cubic Fe(110) deposited on trigonal GeO2(10-11) was studied in r2SCAN+rVV10 with HSE06 band edges (remark: this method failed a lab check: a barrier's change between two metals on one substrate), where its electron barrier equals 0.911 eV and its hole barrier equals 4.52 eV. Within r2SCAN+rVV10 with HSE06 band edges, cubic ScPt3(111) deposited on rhombohedral Al2O3(0001) (remark: this method failed a lab check: a barrier's change between two metals on one substrate) is found to have an electron barrier of 4.83 eV and a hole barrier of 3.36 eV. Within r2SCAN+rVV10 with HSE06 band edges, hexagonal MgB2(0001) deposited on α-Mg3Sb2(0001) (remark: this method failed a lab check: a barrier's change between two metals on one substrate) is found to have an electron barrier of 0.250 eV and a hole barrier of 0.268 eV. Within r2SCAN with HSE06 band edges, Ru/BAs(110) (remark: this method failed a lab check: a barrier's change between two contacts on one III–V crystal; this method failed a lab check: a barrier's change between two nitrides or other such compounds on Si or Ge) is found to have an electron barrier of 1.26 eV and a hole barrier of 0.497 eV. Within r2SCAN+rVV10 with HSE06 band edges, fcc Al(110) deposited on orthorhombic AlGaN2(100) [wurtzite (11-20)], coincidence cell 3 (remark: this method failed a lab check: a barrier's change between two metals on one substrate) is found to have an electron barrier of 1.74 eV and a hole barrier of 2.65 eV. Within r2SCAN+rVV10 with HSE06 band edges, NiAs-type RhTe(10-11) deposited on hexagonal AlN(10-10) (remark: this method failed a lab check: a barrier's change between two metals on one substrate) is found to have an electron barrier of 3.02 eV and a hole barrier of 2.63 eV. Within r2SCAN+rVV10 with HSE06 band edges, hexagonal AuSn(10-11) deposited on trigonal MgCl2(0001) (remark: this method failed a lab check: a barrier's change between two metals on one substrate) is found to have an electron barrier of 2.28 eV and a hole barrier of 4.72 eV. Within r2SCAN+rVV10 with HSE06 band edges, Ta(110) on Al2O3(11−20) (corundum structure) is found to have an electron barrier of 2.93 eV. Within r2SCAN+rVV10 with HSE06 band edges, cubic Fe(100) deposited on trirutile MgSb2O6(001) (remark: this method failed a lab check: a barrier's change between two metals on one substrate) is found to have an electron barrier of 0.488 eV and a hole barrier of 2.78 eV. PdSi on InAs(001) was studied in r2SCAN with HSE06 band edges (remark: this method failed a lab check: a barrier's change between two contacts on one III–V crystal; this method failed a lab check: a barrier's change between two nitrides or other such compounds on Si or Ge), where its electron barrier equals -0.386 eV and its hole barrier equals 0.635 eV. Within r2SCAN+rVV10 with HSE06 band edges, CsCl-type PrCd(100) deposited on cubic CaO(100) (remark: this method failed a lab check: a barrier's change between two metals on one substrate; 4f levels left out) is found to have an electron barrier of 0.939 eV and a hole barrier of 4.37 eV. Mo/InGaAs2(110) was studied in r2SCAN with HSE06 band edges (remark: this method failed a lab check: a barrier's change between two contacts on one III–V crystal; this method failed a lab check: a barrier's change between two nitrides or other such compounds on Si or Ge), where its electron barrier equals -0.146 eV and its hole barrier equals 0.665 eV. the TiN(100)–1L-MoSe2 interface was studied in r2SCAN+rVV10 with HSE06 band edges (remark: this method failed a lab check: a barrier's change between two contacts, against spectra), where its electron barrier equals 0.214 eV and its hole barrier equals 1.59 eV. WC/CdSe(000-1) was studied in r2SCAN with HSE06 band edges (remark: this method failed a lab check: a barrier's change between two contacts on one III–V crystal; this method failed a lab check: a barrier's change between two nitrides or other such compounds on Si or Ge), where its electron barrier equals 0.485 eV and its hole barrier equals 0.930 eV. cubic TiW(111) [bcc (111)] deposited on InSe(0001) [P-6m2] was studied in r2SCAN+rVV10 with HSE06 band edges (remark: this method failed a lab check: a barrier's change between two metals on one substrate), where its electron barrier equals 0.628 eV and its hole barrier equals 0.474 eV. hexagonal Tm(10-11) deposited on cubic Cs2GeF6(111), coincidence cell 4 was studied in r2SCAN+rVV10 with HSE06 band edges (remark: this method failed a lab check: a barrier's change between two metals on one substrate; 4f levels left out), where its electron barrier equals 0.284 eV and its hole barrier equals 8.51 eV. Fm-3m ScB12(100) on 4H SiC(11-20) was studied in r2SCAN+rVV10 with HSE06 band edges (remark: this method failed a lab check: a barrier's change between two metals on one substrate), where its electron barrier equals 1.63 eV and its hole barrier equals 1.51 eV. α2-Ti3Al(0001) deposited on cubic BAs(111)B, coincidence cell 2 was studied in r2SCAN+rVV10 with HSE06 band edges (remark: this method failed a lab check: a barrier's change between two metals on one substrate), where its electron barrier equals 1.15 eV and its hole barrier equals 0.609 eV. Pa-3 PdSb2(100) on Fm-3m RbH(100), fit 2 was studied in r2SCAN+rVV10 with HSE06 band edges (remark: this method failed a lab check: a barrier's change between two metals on one substrate), where its electron barrier equals 3.19 eV and its hole barrier equals 0.707 eV. fcc Au(111) deposited on cubic SrS(100), coincidence cell 2 was studied in r2SCAN+rVV10 with HSE06 band edges (remark: this method failed a lab check: a barrier's change between two metals on one substrate), where its electron barrier equals 1.65 eV and its hole barrier equals 1.77 eV. body-centered tetragonal In(101) deposited on rhombohedral B6As(10-11) was studied in r2SCAN+rVV10 with HSE06 band edges (remark: this method failed a lab check: a barrier's change between two metals on one substrate), where its electron barrier equals 2.10 eV and its hole barrier equals 1.29 eV. Within r2SCAN+rVV10 with HSE06 band edges, cubic ScSb(100) deposited on hexagonal AlN(10-10) (remark: this method failed a lab check: a barrier's change between two metals on one substrate) is found to have an electron barrier of 2.51 eV and a hole barrier of 3.14 eV. fcc Ag(111) deposited on skutterudite CoSb3(110) was studied in r2SCAN+rVV10 with HSE06 band edges (remark: this method failed a lab check: a barrier's change between two metals on one substrate), where its electron barrier equals 0.706 eV and its hole barrier equals 0.0885 eV. Within r2SCAN+rVV10 with HSE06 band edges, cubic CoGa(110) deposited on hexagonal WSe2(0001) (remark: this method failed a lab check: a barrier's change between two metals on one substrate) is found to have an electron barrier of 0.597 eV and a hole barrier of 0.818 eV.